We ran MVS on CsAlS2 in Immm (at p = 8 GPa) and found that its theoretical smallest direct gap is 4.212 eV.
We ran PET-OMAD-S (machine-learned potential) on BeCu2SiS4 in I-4 and found that its volume is 16.2 Å³ per atom.